Compound & Symmetry & Method & Remark & Result \\
\hline
Sc$_{3}$Ta$_{2}$NbC$_{6}$ & C2/m & r²SCAN & - & unscreened plasma energy of free electrons 3.61 eV; least unscreened plasma energy over polarisations 3.46 eV; lowest plasmon 21.65 eV; sunlight absorbed by an opaque piece 51 %; daylight through a 10 nm film 30 %; width of hyperbolic range 0.00 eV \\
Fe$_{3}$Zn$_{22}$ & C2/m & r²SCAN & - & nearest neighbours (Fe–Zn) 2.49 Å; nearest neighbours (Zn–Zn) 2.52 Å \\
Hg$_{2}$IrF$_{8}$ & C2/m & r²SCAN & - & mean spins with what they induce (Ir) 1 μB \\
V$_{4}$WCr$_{3}$ & Pmmm & r²SCAN & - & absorption of a small sphere in water (400 to 700 nm) 8.3 μm²/μm³; absorption of a small sphere in water (700 to 1350 nm) 5.6 μm²/μm³ \\
Cs$_{3}$NdAc$_{2}$Te$_{6}$ & C2/m & r²SCAN+rVV10 & 4f levels left out & energy above hull 4 meV/atom; density 5.53 g/cm³; formation energy with spin-orbit coupling -1.725 eV/atom \\
Sc$_{2}$VTe$_{4}$ & Cm & r²SCAN+rVV10 & - & electrons per atom (filled shells, Te 5p) 4.6; band centre from the valence band top (filled shells, Te 5p) -2.72 eV \\
Cs$_{2}$BaPbBr$_{6}$ & P2$_{1}$/c & r²SCAN+rVV10 & - & volume 41.4 Å³/atom \\
Y$_{4}$ZnIn$_{3}$ & P4/mmm & r²SCAN & - & interband ε2 (3 eV) 13; interband ε2 (5 eV) 5.5 \\
Li2Ba2CeSe5 & C2/m & r²SCAN+rVV10 & - & quadrupole coupling size (Ba) 40.7 MHz; highest NQR line (Ba) 20.6 MHz; field gradient Vzz (Ce) -9.77 ×10²¹ V/m²; field gradient's asymmetry (Ce) 0.87 \\
LiCo2P3O10 & P21/m & r²SCAN+U & - & distance to the next valence band of its spin 0.02 eV \\
HfTi$_{2}$InB & P4/mmm & r²SCAN & - & colour CIELAB (L*) 78; colour CIELAB (a*) -4; colour CIELAB (b*) -3; colour CIELAB (C*) 5 \\
Ba$_{3}$Mg$_{7}$In$_{2}$ & P2/m & r²SCAN & - & nearest neighbours (Mg–In) 2.92 Å; nearest neighbours (Ba–In) 3.68 Å \\
CDyRh3 & #221 & r²SCAN & - & plasma frequency 2.08 eV; rms Fermi velocity 4.97 ×10⁵ m/s; resistivity times mean free path 66.7 ×10⁻¹⁶ Ω m² \\
SrCa$_{2}$ZnF$_{8}$ & P2/m & r²SCAN & elastically unstable & elastic constant (C44) -4.2 GPa; elastic constant (C55) 26.4 GPa; elastic constant (C66) 50.0 GPa; elastic constant (C15) 3.7 GPa; elastic constant (C25) 7.1 GPa; elastic constant (C35) -1.8 GPa \\
Mg2Ga2Se5 & P-3m1 & HSE & - & calculated band gap 1.38 eV \\
TlPb2PuBr8 & P2/m & r²SCAN+rVV10 shifted to the HSE06 gap & - & refractive index at long wavelengths 1.95; electronic permittivity 3.81; refractive index at 589 nm 2.00; birefringence at long wavelengths 0.045; birefringence at 589 nm 0.045; Abbe number 25 \\